Calculated properties

Q: What does r2SCAN+U give for CoCuMn2O6 (P1, No. 1)?
A: The maximum on-site magnetic moment is 2.60 μ_B, the μ_0M_s is 0.24 T and the energy gain of the FM state over the most stable alternative spin configuration is -26 meV per magnetic atom.

Q: What does PBEsol give for LuPtSi (P-6m2, No. 187)?
A: The ρ is 12.41 g/cm3 and the DOS at the Fermi level is 0.44 per eV per atom.

Task: estimate the PBEsol result for scandium(II) iodide (P-3m1, No. 164) (wavelength: 633, thickness: 10).
Answer: b* value -17, chroma in the L*a*b* color space 17, solar-weighted absorptance of a planar surface 68 %, visible light transmittance of a 10 nm thick film 92 % and spectral bandwidth of optical hyperbolicity 1.15 eV

Task: estimate the PBE result for BaP2W2 (Amm2, No. 38).
Answer: volume 24.9 Å³/atom

Q: What does Boltzmann equation in PET-MAD, on a structure that the potential relaxed and DFT didn't give for K2Li3TlO4 (P-1) (temperature: 300)?
A: The mean frequency-normalised phonon linewidth at 300 K from MLIP-based Boltzmann transport is 8.1 %.

Q: What does HSE06 give for Pb2Sb2Sr (P-3m1, No. 164)?
A: The calculated band-gap energy is 0.15 eV.

Q: What does r2SCAN give for Mg7HgTa4O18 (P3)?
A: The volume is 11.2 Å³/atom.

Task: estimate the r2SCAN result for CLYC (caesium lithium yttrium chloride).
Answer: magnetization M 0.00 Bohr magnetons per atom

Task: estimate the r2SCAN result for Li2TbN2 (I4/mmm).
Answer: ρ 6.46 g/cm3 and E_compound − E_competing phases 331 meV atom⁻¹

Q: What does r2SCAN give for InRh2Tl (Fm-3m, No. 225)?
A: The magnetization M is 0.00 Bohr magnetons per atom.

Task: estimate the r2SCAN result for B2CsO6Ta (R3m, No. 160).
Answer: E_compound − E_competing phases 49 meV atom⁻¹

Q: What does r2SCAN give for F10Lu2Zr (C2/m, No. 12)?
A: The heat of formation is -4.16 eV atom⁻¹.

Task: estimate the r2SCAN result for BH2O5V (P-1, No. 2).
Answer: volume 11.6 Å³/atom

Q: What does HSE06 give for LiCa3NbN4 (I41/a)?
A: The calculated band-gap energy is 2.86 eV.

Task: estimate the r2SCAN+rVV10 result for BiCdSe (R-3m, No. 166).
Answer: heat of formation -0.39 eV atom⁻¹

Task: estimate the r2SCAN result for WAlB (Cmcm).
Answer: calculated band-gap energy 0.00 eV

Q: What does r2SCAN+rVV10 give for calcium metavanadate (C2/m, No. 12)?
A: The heat of formation is -2.85 eV atom⁻¹.
Experiment gives it a formation enthalpy of -2329.3 kJ/mol (single crystal, 298 K).

Q: What does PBEsol with independent particles and HSE06's gap, at 589 nm give for Ba2MgMoN4 (P3_121, No. 152) (gap: HSE06, wavelength: 589, thickness: 500)?
A: The n at 589 nm (for ħω < direct Eg) is 2.54 and the birefringence at 589 nm (if below the direct band gap) is 0.049.

Q: What does r2SCAN+rVV10 give for BrCaGa (P-3m1, No. 164)?
A: The magnetization M is 0.00 Bohr magnetons per atom.

Task: estimate the derived from perturbation theory for the dielectric response (r2SCAN) result for UNbVO8 (P-1).
Answer: refractive index for light polarised along the slowest principal axis 2.58 and largest principal Born effective charge of V 7.23 e

Task: estimate the r2SCAN result for BaOTeZn (R3m, No. 160).
Answer: magnetization M 0.00 Bohr magnetons per atom

Task: estimate the HSE06 result for AsNaZn (Pnma, No. 62).
Answer: calculated band-gap energy 1.22 eV

Q: What does r2SCAN+rVV10 give for BaMgBi2 (P21/m)?
A: The volume is 34.2 Å³/atom.

Q: What does r2SCAN give for BiO2SSc (P3m1, No. 156) (remark: without LO-TO splitting)?
A: The maximum zone-center phonon frequency (no LO-TO splitting) is 476 1/cm.